DFT results

triclinic AgAl$_{3}$Cu$_{3}$ in P1, 42% unlike-species pairs, P1 ordering by PBEsol -> enthalpy of formation -0.1 eV/atom